Calculated properties

r2SCAN+rVV10 with dielectric-dependent hybrid r2SCAN band edges run on GaP(110) (F-43m) on an AlGaAs2(100) (P-4m2) [zincblende (110)] substrate, lattice match 3 (remark: this method missed its lab check) finished: valence band discontinuity ΔEv (positive if higher in GaP) = -0.18 eV, conduction band discontinuity ΔEc (positive if higher in GaP) = 0.27 eV
r2SCAN+rVV10 with HSE06 band edges run on InGaN2(100) (Pmc21) [wurtzite (11-20)] on a SiB3(110) (Imma) substrate finished: valence band discontinuity ΔEv (positive if higher in InGaN2) = -0.45 eV, conduction band discontinuity ΔEc (positive if higher in InGaN2) = -1.05 eV